compound; symmetry; method; result
cubic Ni3ZnGa3; Ia-3d; r2SCAN meta-GGA; "elastic constant (C11) 230 GPa; elastic constant (C12) 113 GPa; elastic constant (C44) 90.0 GPa"
triclinic CeS2I2; P-1; r2SCAN+rVV10 shifted to the HSE06 gap; "refractive index at long wavelengths 2.45; electronic permittivity 6.02; refractive index at 589 nm 2.95; birefringence at long wavelengths 0.147; birefringence at 589 nm 0.611; onset of direct absorption at 1 per μm 1.82 eV"